First-principles data

| Crystal | Space group | System | Functional | Remark | Result |
|---|---|---|---|---|---|
| C15 Ni2Pu | - | - | DFT-PBEsol | doubtful: the cell is unstable against strain in DFT | VRH shear modulus G 60.51 GPa; E_VRH 160.2 GPa; second-order elastic constant C11 222.3 GPa; second-order elastic constant C12 115.4 GPa; second-order elastic constant C44 65.74 GPa; Poisson's ratio (Voigt–Reuss–Hill average) 0.323 |
| Cs2Cd2AsBi | P4mm | - | DFT-r2SCAN | - | average volume per atom 35 A^3/atom |
| Hg3Pb2Se2Te3 | C2/m | - | PET-OMat-S (machine-learned potential) | - | ΔEf -0.2 eV per atom |
| Tl3WO3F3 | R3 | at 4 GPa | DFT-HSE06 | - | average electron effective mass 0.61 mₑ |
| strontium iridium phosphide (SrIr2P2) | I4/mmm | ε_[110] = -3%, uniaxial | SG4 | - | calculated band-gap energy 0.0 eV |
| Au2Ge3 | P63/mmc | - | PET-OMAD-S (machine-learned potential) | - | average volume per atom 20 A^3/atom |
| Cd7S2Se2Te3 | C2/m | - | PET-OMat-S (machine-learned potential) | - | average volume per atom 25 A^3/atom |
| PbMgSSe | R3m | +2.4% axial strain along [0001] at fixed cross-section | DFT-PBEsol | - | mean NN distance 2.781 Å; min. Pb–1NN distance 3.012 Å; longest Pb–neighbour distance in the first coordination sphere 3.015 Å |